Computed values

| Crystal | Symmetry | System | Functional | Remark | Result |
|---|---|---|---|---|---|
| Si dangling bond backed by two Si and one Ge near the SiO2/Si0.75Ge0.25(110) interface, with the Si0.75Ge0.25 strained to Si | - | 0.9 Å into the Si0.75Ge0.25 from interface 2, Fermi level at the VBM of Si0.75Ge0.25, against H2 molecules | HISS | one site in one model; not checked against measurements | formation energy starting from the H-saturated site, charge state q = +1 1.10 eV; formation energy starting from the H-saturated site, charge state q = 0 1.12 eV; formation energy starting from the H-saturated site, charge state q = -1 2.34 eV |
| isolated slab with 4 metal-atom layers built from bulk ferroelectric Pca21 ZrO2 in the (100) orientation | - | polar c axis, bare surfaces | HSE06 on r2SCAN+rVV10 geometries | not checked against measurements; it may have no barrier to the lower form; only metastable | surface energy γ (mean of both faces) 1.75 J/m2; E_rel (reference: bulk monoclinic P21/c) 766.7 meV per cation; absolute vacuum-level difference between the two surfaces 0.38 eV |
| alpha-quartz GeO2 | #152 | Al_Ge | r2SCAN with HSE06 band edges + a polaron self-interaction correction | such peaks were too low in GaN; this method missed its lab check on levels | emission maximum assuming radiative electron capture by a center of charge 0 2.10 eV |
| aqueous species Ir(OH)4(H2O)2⁻ | - | octahedral coordination, spin singlet | B3LYP-D4/C-PCM with no outer waters | - | O–H bond length of the H with the most positive partial charge 0.974 Å; zero-point energy 267.3 kJ mol⁻¹; coordination number of iridium 6 |
| uncovered (111) face of rhodium | - | surface Rh atom (bonded to 9 Rh, and to C of the adsorbate; 0.1 Å above the adsorbate-free surface's top heavy atom; one of 4 alike) beside intact adsorbed hexafluorobutadiene, adsorption density 1.01 nm⁻² | r2SCAN on r2SCAN+rVV10 geometries | - | Bader effective charge of rhodium in the ground state 0.06 e; final-state Bader charge of Rh, including the core-hole charge -0.07 e |
| amorphous Ga-Zn-O with Ga:Zn = 5:1 | - | nearest metal to an H on metal at an O vacancy holding two H (charge 0) | LAK on r2SCAN geometries | such values missed their lab check; a learned potential made the glass | average magnitude of C_Q(⁷¹Ga) over 4 such Ga sites 17.6 MHz; smallest magnitude of the ⁷¹Ga quadrupole coupling constant C_Q over 4 sites where the metal is Ga 11.2 MHz; absolute ⁷¹Ga C_Q (highest of 4 sites where that metal is Ga) 26.0 MHz; standard deviation (1σ) of the magnitude of the ⁷¹Ga quadrupolar coupling constant C_Q over 4 sites where that atom is Ga 6.4 MHz |
| *CH3C(C)CHC(CH2)CH2 → *CH3C(C)CC(CH2)CH2 + *H over Ru(10-15) | - | - | RPBE//rev-vdW-DF2 | not checked against measurements | energy change of the surface reaction, each species adsorbed on its own 0.15 eV |
| W(NtBu)2(NMe2)2 adsorbed on Si(100)-(2×1), with one H on each dimer atom | - | intact molecule, surface coverage 0.42 nm^-2 | r2SCAN+rVV10 | - | surface preparation energy (distortion to the adsorption geometry) 0.01 eV; E(adsorbate in adsorbed geometry) − E(relaxed free adsorbate) 0.03 eV; interaction energy of the deformed adsorbate and surface -0.72 eV; nonlocal correlation contribution to the adsorption energy (dispersion) -0.57 eV |
| a free-standing (011) film of 8 cation layers cut from monoclinic (P21/c) HfO2 | - | with 3 H2O taken up on each face per 37 Å² cell | r2SCAN+rVV10 | not checked against measurements | surface relaxation of the metal-layer spacing d_1,2 compared with the bulk crystal (first layer outermost, mean of both surfaces) 4.3 %; surface relaxation of the metal-layer spacing d_2,3 compared with the bulk crystal (first layer outermost, mean of both surfaces) -1.5 %; surface relaxation of the metal-layer spacing d_3,4 compared with the bulk crystal (first layer outermost, mean of both surfaces) 2.7 %; surface relaxation of the metal-layer spacing d_4,5 compared with the bulk crystal (first layer outermost, mean of both surfaces) -0.7 % |
| substitutional Mn on Al sites at the Σ3 (112)[1-10] STGB in CsCl-structured NiAl | - | areal solute density 2.49 atoms/nm² | r2SCAN + Landauer transport | this method missed its lab check on pure metals' clean boundaries; the functionals differ widely on the added resistance; what a magnetic solute adds depends strongly on the functional; may not be converged | specific resistance of the spin-up channel 0.591 fΩ m²; RA_↓ 0.915 fΩ m² |
| *CCHCHCHCO → *CCHCCHCO + *H over Co(0001) | - | - | harmonic transition-state theory on optB88-vdW//rev-vdW-DF2 | the same calculation in rev-vdW-DF2 missed its lab check on barriers | 200 °C forward rate constant, log10(k/s⁻¹) 7.7; 300 °C forward rate constant, log10(k/s⁻¹) 8.7; 400 °C forward rate constant, log10(k/s⁻¹) 9.4; lg(k_rev/s⁻¹) at 300 °C, site-normalised, unit coverages 8.5 |
| bare Cu(111) | - | RuO4 adsorbed on a full inhibitor layer of 1,2,4-triazole (bound by triazole → C2H2N3* + ½ H2; 5.4 per nm²), less one molecule per cell,, 1.48 nm² cell | r2SCAN+rVV10 | the inhibitors move aside, over an unknown barrier | d(O_ads–Cu_surf), shortest 1.96 Å; height of the precursor Ru atom above the topmost heavy atom of the undisturbed layer -1.5 Å; Q_Bader(adsorbate) -1.89 e |